Calculated properties

ScMn6Si6 in P6/mmm, j: 1.0, double counting: fixed, bands: r2scan, kelvin: 600 by r²SCAN+DMFT at 600 K with J = 1 eV and a fixed double counting, paramagnetic, with an assumed rate for phonons → electrical resistivity ρ of the paramagnetic phase at 600 K from DMFT 152 μΩ cm, paramagnetic DMFT Seebeck coefficient at 600 K -3 uV/K
Fe5Pd4 in #139, double counting: fixed, bands: pbesol, kelvin: 600 by PBEsol+DMFT at 600 K with a fixed double counting, paramagnetic, with an assumed rate for phonons → electrical resistivity ρ of the paramagnetic phase at 600 K from DMFT 99 μΩ cm, paramagnetic DMFT Seebeck coefficient at 600 K -7 uV/K
HfMn6Sn6 in P6/mmm by r²SCAN+DMFT at 600 K with a fixed double counting, paramagnetic, with an assumed rate for phonons → electrical resistivity ρ of the paramagnetic phase at 600 K from DMFT 213 μΩ cm
Th6Mn23-type Lu6Fe23 in #225, j: 1.2, double counting: fixed, bands: r2scan, kelvin: 600 by r²SCAN+DMFT at 600 K with J = 1.2 eV and a fixed double counting, paramagnetic, with an assumed rate for phonons → electrical resistivity ρ of the paramagnetic phase at 600 K from DMFT 148 μΩ cm, paramagnetic DMFT Seebeck coefficient at 600 K -2 uV/K
Mn2Ga5 in #127 by r²SCAN+DMFT at 600 K with a fixed double counting, paramagnetic, with an assumed rate for phonons → electrical resistivity ρ of the paramagnetic phase at 600 K from DMFT 159 μΩ cm, paramagnetic DMFT Seebeck coefficient at 600 K -3 uV/K
CrFeAs2 in Pnnm, j: 1.3, double counting: fixed, bands: r2scan, kelvin: 600 by r²SCAN+DMFT at 600 K with J = 1.3 eV and a fixed double counting, paramagnetic, with an assumed rate for phonons → electrical resistivity ρ of the paramagnetic phase at 600 K from DMFT 184 μΩ cm, paramagnetic DMFT Seebeck coefficient at 600 K -9.6 uV/K
Co2CrGa Heusler alloy, j: 0.88, double counting: fixed, bands: r2scan, kelvin: 600 by r²SCAN+DMFT at 600 K with J = 0.88 eV and a fixed double counting, paramagnetic, with an assumed rate for phonons → electrical resistivity ρ of the paramagnetic phase at 600 K from DMFT 176 μΩ cm, paramagnetic DMFT Seebeck coefficient at 600 K -19 uV/K
Fe5Al6 in #139, double counting: fixed, bands: r2scan, kelvin: 600 by r²SCAN+DMFT at 600 K with a fixed double counting, paramagnetic, with an assumed rate for phonons (remark: with mostly assumed scattering) → electrical resistivity ρ of the paramagnetic phase at 600 K from DMFT 60 μΩ cm
TiMn in #221, j: 1.2, double counting: fixed, bands: r2scan, kelvin: 600 by r²SCAN+DMFT at 600 K with J = 1.2 eV and a fixed double counting, paramagnetic, with an assumed rate for phonons (remark: with mostly assumed scattering) → electrical resistivity ρ of the paramagnetic phase at 600 K from DMFT 41 μΩ cm
LaMn6Ge6 in #65, j: 0.55, double counting: fixed, bands: r2scan, kelvin: 600 by r²SCAN+DMFT at 600 K with J = 0.55 eV and a fixed double counting, paramagnetic, with an assumed rate for phonons → electrical resistivity ρ of the paramagnetic phase at 600 K from DMFT 181 μΩ cm, paramagnetic DMFT Seebeck coefficient at 600 K -7 uV/K
Fe3GaC in R-3m, j: 0.3, double counting: fixed, bands: r2scan, kelvin: 600 by r²SCAN+DMFT at 600 K with J = 0.3 eV and a fixed double counting, paramagnetic, with an assumed rate for phonons (remark: with mostly assumed scattering) → electrical resistivity ρ of the paramagnetic phase at 600 K from DMFT 78 μΩ cm
L12 Fe3Ni, j: 1.15, double counting: fixed, bands: r2scan, kelvin: 600 by r²SCAN+DMFT at 600 K with J = 1.15 eV and a fixed double counting, paramagnetic, with an assumed rate for phonons → electrical resistivity ρ of the paramagnetic phase at 600 K from DMFT 102 μΩ cm, paramagnetic DMFT Seebeck coefficient at 600 K -1 uV/K
Nd2CoN3 in #71, double counting: fixed, bands: r2scan, kelvin: 600 by r²SCAN+DMFT at 600 K with no U on the anions and a fixed double counting, paramagnetic, with an assumed rate for phonons (remark: with mostly assumed scattering) → electrical resistivity ρ of the paramagnetic phase at 600 K from DMFT 120 μΩ cm
Mn5Ga2Si in I4/mmm by r²SCAN+DMFT at 600 K with a fixed double counting, paramagnetic, with an assumed rate for phonons → electrical resistivity ρ of the paramagnetic phase at 600 K from DMFT 152 μΩ cm, paramagnetic DMFT Seebeck coefficient at 600 K 1 uV/K
AcMnO3 in Pm-3m, double counting: following, bands: pbesol, kelvin: 600 by PBEsol+DMFT at 600 K, paramagnetic, with an assumed rate for phonons → electrical resistivity ρ of the paramagnetic phase at 600 K from DMFT 568 μΩ cm, paramagnetic DMFT Seebeck coefficient at 600 K -1 uV/K
Mn3Co4Ga in #139 by r²SCAN+DMFT at 600 K with a fixed double counting, paramagnetic, with an assumed rate for phonons → electrical resistivity ρ of the paramagnetic phase at 600 K from DMFT 153 μΩ cm, paramagnetic DMFT Seebeck coefficient at 600 K 14 uV/K
Mn13Fe3 in #38 by r²SCAN+DMFT at 600 K with a fixed double counting, paramagnetic, with an assumed rate for phonons → electrical resistivity ρ of the paramagnetic phase at 600 K from DMFT 105 μΩ cm, paramagnetic DMFT Seebeck coefficient at 600 K -4 uV/K
MnPd4 in #87, double counting: fixed, bands: pbesol, kelvin: 600 by PBEsol+DMFT at 600 K with a fixed double counting, paramagnetic, with an assumed rate for phonons (remark: with mostly assumed scattering) → electrical resistivity ρ of the paramagnetic phase at 600 K from DMFT 44 μΩ cm, paramagnetic DMFT Seebeck coefficient at 600 K -54.2 uV/K
Mn3Fe in #71, j: 0.9, double counting: fixed, bands: r2scan, kelvin: 600 by r²SCAN+DMFT at 600 K with J = 0.9 eV and a fixed double counting, paramagnetic, with an assumed rate for phonons → electrical resistivity ρ of the paramagnetic phase at 600 K from DMFT 113 μΩ cm, paramagnetic DMFT Seebeck coefficient at 600 K 1 uV/K
Heusler Cu2MnIn, double counting: following, bands: r2scan, kelvin: 600 by r²SCAN+DMFT at 600 K, paramagnetic, with an assumed rate for phonons → electrical resistivity ρ of the paramagnetic phase at 600 K from DMFT 62.8 μΩ cm, paramagnetic DMFT Seebeck coefficient at 600 K 19 uV/K
CsCr2Se4 in #10, u: 7.5, double counting: fixed, bands: r2scan, kelvin: 600 by r²SCAN+DMFT at 600 K with U = 7.5 eV and a fixed double counting, paramagnetic, with an assumed rate for phonons → electrical resistivity ρ of the paramagnetic phase at 600 K from DMFT 320 μΩ cm
Fe6CoGe in #166, j: 1.1, double counting: fixed, bands: r2scan, kelvin: 600 by r²SCAN+DMFT at 600 K with J = 1.1 eV and a fixed double counting, paramagnetic, with an assumed rate for phonons → electrical resistivity ρ of the paramagnetic phase at 600 K from DMFT 133 μΩ cm, paramagnetic DMFT Seebeck coefficient at 600 K 4.7 uV/K
Fe3GaGe2 in #191, j: 1.3, double counting: fixed, bands: r2scan, kelvin: 600 by r²SCAN+DMFT at 600 K with J = 1.3 eV and a fixed double counting, paramagnetic, with an assumed rate for phonons → electrical resistivity ρ of the paramagnetic phase at 600 K from DMFT 167 μΩ cm, paramagnetic DMFT Seebeck coefficient at 600 K -7 uV/K
Mn3Co4Al in I4/mmm by r²SCAN+DMFT at 600 K with a fixed double counting, paramagnetic, with an assumed rate for phonons → electrical resistivity ρ of the paramagnetic phase at 600 K from DMFT 148 μΩ cm, paramagnetic DMFT Seebeck coefficient at 600 K 16 uV/K
Fe4Ni5 in #139, j: 0.3, double counting: fixed, bands: r2scan, kelvin: 600 by r²SCAN+DMFT at 600 K with J = 0.3 eV and a fixed double counting, paramagnetic, with an assumed rate for phonons (remark: with mostly assumed scattering) → electrical resistivity ρ of the paramagnetic phase at 600 K from DMFT 45 μΩ cm
MnCoAl2 in #139, j: 0.9, double counting: fixed, bands: r2scan, kelvin: 600 by r²SCAN+DMFT at 600 K with J = 0.9 eV and a fixed double counting, paramagnetic, with an assumed rate for phonons → electrical resistivity ρ of the paramagnetic phase at 600 K from DMFT 120 μΩ cm, paramagnetic DMFT Seebeck coefficient at 600 K -6 uV/K
calcium ferrate(IV) (CaFeO3) in #62, j: 1.2, double counting: following, bands: r2scan, kelvin: 600 by r²SCAN+DMFT at 600 K with J = 1.2 eV, paramagnetic, with an assumed rate for phonons → electrical resistivity ρ of the paramagnetic phase at 600 K from DMFT 539 μΩ cm
MnCo2Ga3 in #123, j: 0.5, double counting: fixed, bands: r2scan, kelvin: 600 by r²SCAN+DMFT at 600 K with J = 0.5 eV and a fixed double counting, paramagnetic, with an assumed rate for phonons → electrical resistivity ρ of the paramagnetic phase at 600 K from DMFT 112 μΩ cm, paramagnetic DMFT Seebeck coefficient at 600 K -3 uV/K
D019 Fe3Ge in #194, j: 1.05, double counting: fixed, bands: r2scan, kelvin: 600 by r²SCAN+DMFT at 600 K with J = 1.05 eV and a fixed double counting, paramagnetic, with an assumed rate for phonons → electrical resistivity ρ of the paramagnetic phase at 600 K from DMFT 137 μΩ cm, paramagnetic DMFT Seebeck coefficient at 600 K -5.2 uV/K
B2 FeCo, j: 0.7, double counting: fixed, bands: r2scan, kelvin: 600 by r²SCAN+DMFT at 600 K with J = 0.7 eV and a fixed double counting, paramagnetic, with an assumed rate for phonons → electrical resistivity ρ of the paramagnetic phase at 600 K from DMFT 64.3 μΩ cm, paramagnetic DMFT Seebeck coefficient at 600 K -6 uV/K
RbMn2Se4 in P2/m, double counting: fixed, bands: r2scan, kelvin: 600 by r²SCAN+DMFT at 600 K with no U on the anions and a fixed double counting, paramagnetic, with an assumed rate for phonons → electrical resistivity ρ of the paramagnetic phase at 600 K from DMFT 492 μΩ cm, paramagnetic DMFT Seebeck coefficient at 600 K -49.8 uV/K
ScMn6Sn4Ge2 in P6/mmm by r²SCAN+DMFT at 600 K with a fixed double counting, paramagnetic, with an assumed rate for phonons → electrical resistivity ρ of the paramagnetic phase at 600 K from DMFT 232 μΩ cm, paramagnetic DMFT Seebeck coefficient at 600 K -5 uV/K